At the DFT-r2SCAN level, a missing silicon atom near the interface of pseudomorphic Si₀.₅Ge₀.₅ on Si(001) (in the Si₀.₅Ge₀.₅, 2.1 Å away from interface 1, site bonded to 2 germanium and 2 silicon atoms) (remark: one site in one model; the same calculation in HSE06 missed its lab check) shows a thermodynamic charge transition level ε(-1/-2) referenced to the Si₀.₅Ge₀.₅ valence band maximum of 0.21 eV.
At the DFT-HSE06 level, interstitial H near the SiO₂/Si₀.₅Ge₀.₅(001) interface, with Si₀.₅Ge₀.₅ strained to match Si (in Si₀.₅Ge₀.₅, 2.1 Å from interface 1, bonds to 2 Si in charge state +1, to 1 Si in charge state -1) (remark: one site in one model; a metastable level; includes a wider rearrangement of the stack; its depth differs with its charge; this method missed its lab check) shows a thermodynamic charge transition level ε(0/-1) referenced to the Si₀.₅Ge₀.₅ valence band maximum of 0.05 eV, a conduction band minimum of Si₀.₅Ge₀.₅ minus the (0/-1) charge transition level of 0.68 eV, a (0/-1) charge transition level above the a-SiO₂ VBM of 4.04 eV and a thermodynamic transition level (0/-1), energy below the conduction band minimum of amorphous SiO₂ of 3.43 eV.